DFT results

Formula, Symmetry, Case, Functional, Remark, Result
TaMnIrAl, No. 216, "(110) face, 6.4 Å film", SevenNet-l3i5 (machine-learned potential), -, specific surface energy 1.71 J m-2
Ag, -, "thin film exposing the (001) face, about 10 Å thick, with Au for the outermost Ag", WC, -, density of electronic states g(E) within roughly 0.2 eV on either side of the Fermi level 0.276 states/eV per atom
IrRu₂NiGe₂, No. 115, "(001) face, 6.2 Å film", DFT-PBEsol, doubtful: it includes the strain energy of another functional's geometry, specific surface energy 1.69 J m-2
InGa₂Al₃As₂P₄, No. 1, -, DFT-PBEsol, -, direction-averaged hole mass mh (harmonic mean) 0.224 m_e; energy relative to the composition-weighted average of InGa₂Al₃P₆ and InGa₂Al₃As₆ in their Cm forms 4.464 meV per atom
RhCuF₈, No. 44, "(100) face, 9.3 Å film", r2SCAN+rVV10, doubtful: it includes the strain energy of another functional's geometry, specific surface energy 1.00 J m-2
ordered In₀.₄Ga₀.₄Al₀.₂As, No. 160, "(112̄0) face, 4.2 Å film", DFT (r2SCAN), -, EA 3.59 eV
KAu₅, No. 191, "barium dopant on a potassium site, 1 in 6", DFT-PBE, -, density of electronic states g(E) within roughly 0.4 eV on either side of the Fermi level 0.254 states/eV per atom
Ta₂NbGe₆, No. 21, "(001) face, 6.8 Å film", vdW-DF-cx, -, density of electronic states g(E) within roughly 0.2 eV on either side of the Fermi level 0.935 states/eV per atom